Computed values

1. amorphous In-Ga-Zn oxide (In:Ga:Zn = 2:1:3), metal with a share of the trapped electrons at an O vacancy (charge 0): r2SCAN (remark: such values missed their lab check, which had only other elements; a learned potential made the glass; some sites may ionize in a larger cell; some sites include a lasting rearrangement of the glass) mean magnitude of the ¹¹⁵In quadrupolar coupling constant C_Q over the 5 sites coordinated by 5 O 219 MHz
2. amorphous In-Ga oxide (In:Ga = 2:1), metal atom (of those within 4 Å) whose 1s level changes most at interstitial H (charge +1): r2SCAN (remark: such values missed their lab check, which had only other elements; a learned potential made the glass; some sites include a lasting rearrangement of the glass) average absolute ¹¹⁵In quadrupole coupling constant C_Q over 19 sites occupied by In 215 MHz, magnitude of the ¹¹⁵In NQCC C_Q, lowest of 19 In-occupied sites 52 MHz, maximum magnitude of the ¹¹⁵In quadrupolar coupling constant C_Q over 19 In sites 362 MHz, 1σ variation over 19 In sites in the unsigned ¹¹⁵In NMR quadrupolar coupling C_Q 86 MHz, mean magnitude of the ¹¹⁵In quadrupolar coupling constant C_Q over the 5 sites coordinated by 5 O 267 MHz, mean magnitude of the ¹¹⁵In quadrupolar coupling constant C_Q over the 14 sites coordinated by 6 O 197 MHz
3. amorphous In-Ga oxide (In:Ga = 1:5), metal with a share of the trapped electrons at interstitial H (charge -1; with two electrons trapped on metals): HSE06 on r2SCAN geometries (remark: such values missed their lab check, which had only other elements; a learned potential made the glass; some sites may ionize in a larger cell; most sites include a lasting rearrangement of the glass; most sites are probably less stable than at charge +1) mean magnitude of the ¹¹⁵In quadrupolar coupling constant C_Q over the 4 sites coordinated by 5 O 288 MHz